First-principles data

| Crystal | Symmetry | System | Method | Remark | Surface energy σ [J/m²] |
|---|---|---|---|---|---|
| tetragonal Ga2GeS | P-4m2, #115 | (101)-oriented surface | DFT (r2SCAN) | may be polar | 0.73 |
| gruzdevite (Hg3Cu6Sb4S12) | - | (25-70)-oriented surface | DFT (r2SCAN) | may be polar | 0.37 |
| CaBe2Ge2-type Ni2LaAs2 | - | (112)-oriented surface, ISPIN = 1 | DFT (r2SCAN) | - | 0.99 |
| monoclinic Ti24Li11N36 | P2/m, #10 | (001)-oriented surface | DFT (r2SCAN) | - | 0.42 |
| hexagonal ordered Ta0.25Nb0.75N | P-6, #174 | (11-20)-oriented surface | DFT (r2SCAN) | - | 2.84 |
| tetragonal Os10Ta3Zr2Sc5 | I4/mmm, #139 | (112)-oriented surface | DFT (r2SCAN) | - | 3.10 |
| calcium metagermanate perovskite | Pnma, #62 | (100)-oriented surface | DFT (r2SCAN) | - | 1.33 |
| orthorhombic Ga4As2S3 | Cmc2_1, #36 | (110)-oriented surface | r²SCAN+rVV10 | - | 0.59 |
| Mg8Cd16Zn7PdO32 | C2/m | (100) surface | DFT (r2SCAN) | - | 1.64 |
| tetragonal AlCd2RbTe4 | I-42m, #121 | (101)-oriented surface | r²SCAN+rVV10 | - | 0.24 |
| rhombohedral InAg3Sb2S6 | R3, #146 | (11-26)-oriented surface | r²SCAN+rVV10 | perhaps lowered by a distortion | 0.40 |
| orthorhombic HgIrZr | Cmcm, #63 | (001)-oriented surface | DFT (LDA) | - | 1.26 |
| trigonal Al5FeZr3 | P-3m1, #164 | (11-20)-oriented surface | DFT (r2SCAN) | - | 1.91 |
| Li2BiNbO6 | R3 | (01-15) surface | DFT (r2SCAN) | - | 0.97 |
| rhombohedral Sr3NaSbO6 | R-3c, #167 | (11-20)-oriented surface | r²SCAN+rVV10 | - | 1.17 |
| Ag3AlSb2S6 | R-3 | (11-20) surface | r²SCAN+rVV10 | perhaps lowered by a distortion | 0.49 |